We ran DFT-PBE on Al$_{3}$NP$_{2}$ (P3m1) and found that its bulk modulus B$_{0}$ is 98 GPa.
We ran DFT-PBEsol on niobium phosphide (I4$_{1}$md) (+1% biaxial strain parallel to (001)) and found that its strain energy is 3.956 meV atom⁻¹ and its half-trace of the in-plane stress tensor (compression negative) is 4.028 GPa.
We ran DFT-r2SCAN on CSi3O8 (C2/m) (remark: doubtful: it includes the strain energy of another functional's geometry) and found that its formation energy from the elements is -1.94 eV per atom.
We ran DFT-PBEsol on YTaO4 (P-4m2) (remark: doubtful) and found that its electron band mass is 0.65 m0.